Formula  Symmetry  Case  Method  Remark  Result
trigonal CoGaTaS5  P3m1  -  r2SCAN+rVV10  the magnetic order is undecided  net magnetic moment μ 0.05 μB/atom
GdIn2O4  Cm  -  r2SCAN meta-GGA  the magnetic order is undecided  largest atom-resolved magnetic moment 6.87 μ_B; magnetization 0.26 T; absolute value of the spin polarization at EF 1 %; energy gain of the FM state over the most stable alternative spin configuration -3 meV per magnetic atom
monoclinic CrSeS  C2/m  (100) surface plane  r2SCAN+rVV10  -  workfunction 6.15 eV
orthorhombic Ga5As3P2  Imm2  -  HSE06 hybrid DFT  -  net magnetic moment μ 0.00 μB/atom
hexagonal Sr3RuCu2  P63/mcm  -  r2SCAN meta-GGA  -  crystallographic density Dx 4.38 g/cc; energy relative to competing phases 111 meV/atom; E_coh per atom 3.18 eV/atom; DOS(EF) 0.68 per eV per atom
orthorhombic Fe2Ni2Ir  Pmma  -  r2SCAN meta-GGA  -  net magnetic moment μ 1.74 μB/atom
orthorhombic Y2Ge  Pnma  -  r2SCAN meta-GGA  -  largest atom-resolved magnetic moment 0.41 μ_B; magnetization 0.28 T; absolute value of the spin polarization at EF 8 %; energy gain of the FM state over the most stable alternative spin configuration 20 meV per magnetic atom
orthorhombic HfMn4Si3  Cmcm  -  r2SCAN meta-GGA  -  calculated Eg 0.00 eV